Y$_{2}$GeBrCl (space group C2/m, No. 12); r2SCAN+D3(BJ); formation energy: -1.90 eV per atom
Ta10ZrV (space group C2/m); mBEEF; density of states within about 0.4 eV of the Fermi level: 1.403 states/eV per atom
Li$_{2}$MgSnTe$_{4}$ (space group P2/m, No. 10); PBEsol; volume: 25.6 Å³ per atom
AlVO$_{4}$ (space group F$\bar{4}$3m, No. 216), -2% equibiaxial strain in (001); CHGNet 0.3.0 (machine-learned potential); lowest optical phonon at the zone centre (negative if imaginary): -93.52 cm⁻¹
PbCd$_{3}$Se$_{2}$Te$_{2}$ (space group Amm2, No. 38); AK13; hole mass (harmonic mean over directions): 0.923 m_e
CrFe$_{2}$I$_{6}$ (space group C2/m, No. 12); r2SCAN+rVV10; net magnetic moment: 1.30 μB per atom
Hf4TiS6Se4 (space group P3m1), +1% uniaxial strain along [1-100]; PET-OMat-S+D3(BJ) (machine-learned potential); energy relative to the unstrained cell: 0.804 meV/atom; uniaxial stress, positive in tension: 1.151 GPa
TiNi$_{4}$Ga (space group Cmmm, No. 65); r2SCAN+SOC; density of states within about 0.2 eV of the Fermi level: 0.754 states/eV per atom
AuCu (space group I4$_{1}$/amd, No. 141); r2SCAN; lattice constant a: 3.799 Å; lattice constant c: 8.116 Å; density: 14.77 g/cm³; mean distance to the nearest neighbour: 2.686 Å [lab value: AuCu (tetra-auricupride, P4/mmm): density = 15.03 g/cm³]
Hf2ZrPt3Ni3Zn3 (space group Imm2); r2SCAN+rVV10; density of states within about 0.4 eV of the Fermi level: 0.575 states/eV per atom
InAl4Sb5 (space group Imm2); r2SCAN+SOC (remark: doubtful: it includes the strain energy of another functional's geometry); formation energy: -0.26 eV per atom
LaGa$_{2}$Al$_{4}$ (space group Cmmm, No. 65); r2SCAN+SOC; theoretical band gap: 0.00 eV
HgZn4S5 (space group I-4), +1.6% biaxial strain in the (001) plane, other dimensions held; PBEsol (remark: doubtful); mean electronic relative permittivity: 6.824; long-wavelength refractive index (mean over directions): 2.612
Rb2RuBr6 (space group Fm-3m); SevenNet-l3i5 (machine-learned potential); volume: 34.2 Å³ per atom
NbRu$_{3}$ (space group Pmm2, No. 25); r2SCAN; density: 11.32 g/cm³; mean distance to the nearest neighbour: 2.683 Å; lattice constant a: 2.834 Å; lattice constant b: 4.364 Å; lattice constant c: 4.698 Å; shortest distance from Ru to another atom: 2.676 Å
LuInTa$_{2}$O$_{8}$ (space group Cm, No. 8); PBEsol; transverse speed of sound in a polycrystal: 2.469 km/s; elastic Debye temperature: 340.4 K
KNa2P (space group Pmmn), -0.75% biaxial strain in the (001) plane; HSE06; theoretical smallest direct gap: 0.856 eV; energy relative to the unstrained cell: 0.336 meV/atom; mean in-plane stress, positive in tension: -0.256 GPa
AlPbO$_{3}$ (space group P$\bar{3}$1m, No. 162); r2SCAN; formation energy: -2.05 eV per atom
NaInS$_{2}$ (space group P$\bar{3}$m1, No. 164); PBEsol; elastic Debye temperature: 311.2 K
ordered PtSe$_{1.5}$Te$_{0.5}$ (space group P3m1, No. 156), +2% [1$\bar{1}$00] uniaxial strain; optB88-vdW; volume: 23.1 Å³ per atom
BeZn3S2Te2 (space group Amm2); r2SCAN; hole mass (harmonic mean over directions): 0.338 m_e; highest zone-centre vibration of the computed cell: 450.0 cm⁻¹
ilmenite TiFeO3 (space group R-3); HISS; theoretical band gap: 3.37 eV
BaLaRh$_{2}$Ge$_{2}$ (space group P4mm, No. 99); r2SCAN; density of states within about 0.2 eV of the Fermi level: 0.595 states/eV per atom; Drude plasma energy (mean over directions): 2.377 eV; Drude plasma energy (in the basal plane): 2.638 eV; Drude plasma energy (along c): 1.744 eV; resistivity times mean free path, ρλ (mean over directions): 29.39 10⁻¹⁶ Ω m²; resistivity times mean free path, ρλ (in the basal plane): 23.78 10⁻¹⁶ Ω m²
GaTe (space group R3m); SOGGA (remark: doubtful: it includes the strain energy of another functional's geometry); formation energy: -0.27 eV per atom [lab value: GaTe (C2/m): formation enthalpy = -78.8 kJ/mol (298 K, calorimetry)]
ScCdInO$_{4}$ (space group R3m, No. 160); PBEsol; volume: 13.6 Å³ per atom
YScAlN$_{3}$ (space group P3m1, No. 156), +2% [0001] uniaxial strain; LAK; hole mass (harmonic mean over directions): 0.455 m_e; energy relative to the unstrained cell: 6.010 meV/atom; uniaxial stress, positive in tension: 8.347 GPa
cinnabar HgTe, shear strain of +2.4% between the [11$\bar{2}$0] and [0001] directions; r2SCAN0; theoretical smallest direct gap: 2.200 eV [lab value: unstrained HgTe (zincblende, F-43m): band gap = 0.0 eV (298 K, zero-gap, direct)]
ordered Cd$_{0.125}$Zn$_{0.875}$Te (space group P3m1, No. 156); PET-MAD-S 1.6+D3(BJ) (machine-learned potential) (remark: without LO-TO splitting); highest zone-center phonon frequency: 209 cm⁻¹
Ag2SiSe2Te (space group Cmc21); PBEsol; mean electron effective mass: 0.08 electron masses
Mg$_{2}$HgZn$_{2}$Te$_{5}$ (space group R3m, No. 160); r2SCAN; hole mass (harmonic mean over directions): 0.268 m_e
YbHgSn (space group P6$_{3}$mc, No. 186), +2% equibiaxial strain in (0001); r2SCAN-L; energy relative to the unstrained cell: 6.677 meV/atom; mean in-plane stress, positive in tension: 2.281 GPa
MnAu$_{2}$Ga (space group Fm$\bar{3}$m, No. 225), +2.4% [110] uniaxial strain; HSE06 (remark: doubtful: the k-mesh, or the interpolation on it, may be too coarse); energy relative to the unstrained cell: -0.666 meV/atom; uniaxial stress, positive in tension: 0.676 GPa